{"formula": "O-vacancy defect near the interface of an amorphous Al2O3 film on amorphous SiO2", "case": "at a depth of 3.2 Å in amorphous Al2O3 from interface 2, 3-fold coordinated by Al", "xc": "DFT (r2SCAN)", "remark": "one site in one model; a metastable level in HSE06; not converged with the cell's size; the same calculation in HSE06 missed its lab check", "transition level above valence band of amorphous Al2O3 (+1/0) [eV]": 2.45}